Task: estimate the HISS result for an O vacancy with added S near the interface of amorphous Al2O3 on β-Ga2O3(-201) (1.1 Å into the amorphous Al2O3 from interface 1) (remark: one site in one model; the passivant doesn't stay bonded at the defect; includes a wider rearrangement of the stack; the same calculation in HSE06 missed its lab check).
Answer: ε(+4/+2) − E_VBM(β-Ga2O3) 2.53 eV

Task: estimate the HSE06-D3(BJ) result for the band of the antisymmetric Al-N stretch of N bonded to three Al and Hf (the 2nd highest in wavenumber of 3 such; one mode per cell) at the reacting site after the step Hf(NMe2)4 → Hf(NMe2)3* + NMe2* on bare AlN(10-10) (cell area 0.9 nm²) (remark: the product may have lower forms).
Answer: ω_harm 726 cm-1

Task: estimate the r²SCAN result for substitutional Se on the Pt site at the (111) intrinsic stacking fault in platinum (Pt) in Fm-3m, cubic (remark: this method missed its lab check; a lower structure may be missing).
Answer: Δγ per 1% of sites (dilute random solution estimate) -18.0 mJ/m²

Task: estimate the HSE06 result for V_N defect in the interface region of Al2O3 on Al0.25Ga0.75N(0001) (Al0.25Ga0.75N (000-1) N-face against Al2O3, interface 2, 6.1 Å into Al0.25Ga0.75N, site bonded to 1 Al + 3 Ga) (remark: one site in one model; this method missed its lab check).
Answer: Fermi contact coupling of 69Ga at the atom carrying the most spin, charge state 0 1345.3 MHz

Q: What does ωB97M-V//ωB97X-D3(BJ) give for the gas-phase dissociative ionization e⁻ + HfBr(NMe2) → HfBr + NMe2⁺ (rearranged) + 2 e⁻ (remark: not checked against measurements; the spin-orbit correction may lower a closed shell slightly too much)?
A: The thermochemical threshold at 0 K is 9.82 eV.

Task: estimate the ωB97X-D3(BJ) result for the transition state of the gas-phase ligand exchange Ru(EtCp)(dmpd) + AlCl3 → Ru(EtCp)Cl + Al(dmpd)Cl2 (singlet path, step 1 of 2; dmpd: 2,4-dimethylpentadienyl).
Answer: absolute frequency of the imaginary mode 128 cm-1 and sum of Hirshfeld atomic charges Σq over the fragment from reactant 1 0.41 e

Task: estimate the rev-vdW-DF2 result for an ordered monolayer of the carboxylic acid C11H5F17O2 (R-COOH → RCOO* + ½ H2, R = 1H,1H,2H,2H-perfluorodecyl) on uncoated θ-TaN(0001) whose outermost layer is Ta (coverage 2.69 molecules nm⁻², 1 per surface cell) (remark: not checked against measurements).
Answer: substrate work function before coating 5.29 eV

Q: What does HSE06 on r2SCAN+rVV10 geometries give for antipolar Pbca-ZrO2 with 6.25% of the host cations replaced by gallium and 1.56% of the oxygen sites left vacant to compensate (coherent with the (111) plane of the polar phase at 0% biaxial strain, in its own most stable orientation, one SQS supercell (Zr30Ga2O63)) (remark: not checked against measurements)?
A: The offset of the highest occupied level from that of the polar Pca2_1 film, aligned at the anions is -0.03 eV and the conduction band edge relative to that of the polar Pca21 film, with levels aligned at the anions is 0.05 eV.

Task: estimate the r2SCAN ΔSCF on r2SCAN+rVV10 geometries result for a C atom (bonded to O and Co) of intact adsorbed Co(CO)3(NO) on Mo(110) (clean surface) (surface coverage 0.89 nm⁻²) (remark: its lab check passed, but had no case like this).
Answer: EB(C 1s) (EF = 0, calibrated to one experimental line) 285.87 eV

Task: estimate the r2SCAN on HSE06 geometries result for a pair made of a substitutional lithium impurity at the gallium site and a substitutional calcium impurity at the gallium site in wurtzite gallium nitride (charge -2, spin 1/2, about Cs symmetry, nucleus: Ga with 4 N at 1.94 to 1.96 Å, 3.35 Å from the atom with the most spin) (remark: the isotropic part lacks core polarization; in a test radical the isotropic part was over 25% off the all-electron value).
Answer: ⁶⁹Ga isotropic hyperfine coupling -7.43 MHz and axial hyperfine coupling constant b of ⁶⁹Ga (with A∥ = a + 2b) 0.51 MHz

Q: What does r²SCAN give for one impact of a neutral 25 eV Kr atom on F-Si(100)(2×1) with one Si-F bond on each dimer atom (incident along the surface normal, aim point 0.1 Å from the topmost Si, trajectory 0.59 Å from F (1.5 Å above the top) and 0.10 Å from a top Si, T = 0 K) (remark: not checked against measurements; one trajectory, not a mean)?
A: The net impact-induced energy change after slab relaxation, counting departed species at rest and taking the unimpacted slab plus free projectile as zero is 6.60 eV.

Q: What does PBE0-D3(BJ)//ωB97X-D3(BJ) give for the gas-phase dissociative electron attachment e⁻ + Y(NMe2)2(OH) → Y(NMe2)(OH)⁻ + NMe2 (remark: not checked against measurements)?
A: The thermochemical threshold at 0 K is 2.68 eV.

Q: What does HSE06 give for a substitutional potassium impurity at the barium site in rhombohedral BTO in R3m, rhombohedral (chemical potentials referenced to the elemental phases) (remark: not checked against measurements)?
A: The formation energy (EF = Eg/2) is 3.42 eV, the thermodynamically stable charge state at EF = E_VBM + Eg/2 is -1 e, the formation energy in the +1 charge state with the Fermi level at the valence band maximum is 4.03 eV and the formation energy in the -1 charge state with the Fermi level at the valence band maximum is 5.50 eV.

Task: estimate the RPBE result for a pair made of a lattice vacancy and a substitutional chromium atom in bcc niobium (at the lowest point of the migration energy curve) (remark: the same calculation in PBEsol missed its lab check).
Answer: Ω_rel -14.5 Å³

Q: What does HSE06 give for a pair made of an oxygen monovacancy and a hafnium monovacancy in baddeleyite-type hafnia (O site surrounded by 3 Hf atoms averaging 2.08 Å away, m_tot(q = +1) = 1 μB, m_tot(q = 0) = 0 μB) (remark: the carrier changes its orbital on the way; the host also self-traps holes; such barriers missed their lab check, and real ones can be far lower)?
A: The Marcus barrier for hole capture in charge state 0 is 0.00 eV.

Q: What does rev-vdW-DF2 give for Zn(C2H5)2(a) + WCl5(a) → Zn(C2H5)2Cl(a) + WCl4(a) on a W(110) surface (remark: this method puts whole depositions too far uphill; a bond is so stretched that an adsorbate may be little more than its pieces)?
A: The ΔEr (each adsorbed species calculated separately) is 0.81 eV.

Task: estimate the r2SCAN+rVV10 result for the reaction Si-N + HCl → Si-Cl + H-N of one molecule with one Si-N bond in Hf2Si2O5N2 in non-crystalline form (TS, representative 1.72 Å bond, attacked Si with 2 O + 2 N neighbours, leaving N with 3 Si neighbours at 109° and 128° to the bond) (remark: a learned potential made the glass; other bonds change too; the attacked bond doesn't fully break).
Answer: imaginary frequency ωi of the unstable mode in an otherwise rigid glass 539 cm-1, Si–N distance (attacked atom to leaving atom) 1.79 Å, Si···Cl separation of the attacked centre and the guest molecule's Cl 2.72 Å, Cl(molecule)–H(transferred) distance 1.47 Å and r(leaving N···transferred H) 1.51 Å

Task: estimate the r2SCAN+rVV10 result for C/1H-WS2 (one C atom, pristine free-standing monolayer) (remark: barely checked against measurements; a lower state that displaces an atom of the sheet isn't counted).
Answer: adsorption energy at the most favorable site (isolated-atom reference, positive if exothermic) 2.60 eV

Q: What does ωB97M-V//r2SCAN+rVV10 give for the reaction Al(SCH3)* + F* + CH3SH(g) → Al(SCH3)2* + HF(g) at a top Al atom (originally bonded to 6 F) on 6-coordinate surface site on α-AlF3(01-12) (1.92 nm² surface cell) (remark: not checked against measurements)?
A: The reaction energy of ligand uptake is 0.69 eV.

Task: estimate the transition-state theory on r2SCAN+rVV10 result for a single Mn adatom on Cu(110) under 3% of biaxial tension (remark: not checked against measurements; the adatom is metastable, as it's lower once it enters or rearranges the surface).
Answer: rate constant k_hop(25 °C) per path, easiest direction 2e+10 s⁻¹ and rate constant k_hop(100 °C) per path, easiest direction 5e+10 s⁻¹

Q: What does detailed balance with unit sticking on r2SCAN+rVV10//rev-vdW-DF2 give for Al(N(CH3)2)Cl2* on Al-terminated Ni2Al3(10-11) (remark: the same calculation in rev-vdW-DF2 missed its lab check on binding energies)?
A: The log10(kd/s⁻¹) for desorption at 200 °C is -13.3, the log10(kd/s⁻¹) for desorption at 300 °C is -7.8 and the log10(kd/s⁻¹) for desorption at 400 °C is -4.0.

Task: estimate the PBEsol on r2SCAN geometries result for hafnium diffusion by exchange with a vacancy in titanium disilicide (TiSi2) in Cmcm, orthorhombic (on the Ti site, paired with a V_Ti, axes a < c < b, rich limits from the pure elements or spontaneous vacancy formation, competing phases ignored) (remark: the same calculation in r2SCAN missed its lab check; diffusion in real samples may be far faster).
Answer: Q with thermal equilibrium vacancies (Ti-rich limit) 8.62 eV and Q with thermal equilibrium vacancies (Si-rich limit) 6.61 eV

Q: What does r2SCAN ΔSCF on r2SCAN+rVV10 geometries give for an N atom (bonded to 2 H and C, and to La of the surface; donating 2 H bonds to O) of intact adsorbed aniline on unfunctionalized (0001) face of hexagonal La2O3 (surface coverage 0.83 nm⁻²) (remark: not checked against measurements)?
A: The initial-state part of the N 1s shift (relative to N bonded to 2 H and C in gaseous aniline) is 0.35 eV.

Q: What does r²SCAN give for an O atom (bonded to 2 In and 1 Ga; 2.97 Å from the defect) at an O vacancy with one H 3.7 Å away (charge -1; as H on metal; the missing O was bonded to 1 In, 1 Ga and 1 Zn; the metals nearest to the vacant site are In at 2.2 Å, In at 2.6 Å, Ga at 3.3 Å, Zn at 3.6 Å and Ga at 3.8 Å) in amorphous In-Ga-Zn oxide (In:Ga:Zn = 2:1:1) (remark: not checked against measurements; a learned potential made the glass; it may ionize in a larger cell; metals trap two of the electrons, and in HSE06 such forms are almost never as stable as charge +1; includes a lasting rearrangement of the glass; without the cell's charged background, about 0.2 eV higher per unit of positive charge; with the core hole its sign may differ)?
A: The O 1s XPS binding energy shift (initial-state approximation) referenced to the mean of all O sites in the defect-free film is -0.10 eV and the initial-state O 1s core-level binding energy shift relative to the same atom in the defect-free structure is 0.12 eV.